Simulation summary

Formula, System, Theory, Remark, Intensity-weighted ⟨ν̃_harm⟩ [cm^-1]
"hydroxylated α-cristobalite SiO2(101) (single silanols, 4.9 OH/nm²)", "band of the antisymmetric deformation of CH3 bonded to O (2 modes per cell) at the reacting site after the step O-H* + SiMe3(OMe) → O-SiMe2(OMe)* + CH4, 1.6 nm² surface cell", PBEsol, such values missed their lab check in r2SCAN+rVV10; the product may have lower forms, 1425